DFT results

ScGaWO6 (#163) by HSE06 → calculated band gap 3.72 eV